Simulation summary

a free-standing (011) film of 8 cation layers cut from polar orthorhombic (Pca21) ZrO2 (polar axis c, with 1 × (O²⁻ added on the positive face and O²⁻ taken off on the negative face) per 38 Å² cell) was studied in r2SCAN+rVV10 (remark: not checked against measurements; includes the effect of the field from its faces' net charge; it may have no barrier to the lower form; only metastable), where its half the slab's total excess 2D stress along the 5.27 Å lattice vector (tensile positive) equals -1.73 N/m, its surface excess stress per side of the slab, at right angles to the 5.27 Å cell axis (negative if compressive) equals 5.58 N/m and its per-face excess shear stress magnitude along the 5.27 Å cell vector equals 0.05 N/m.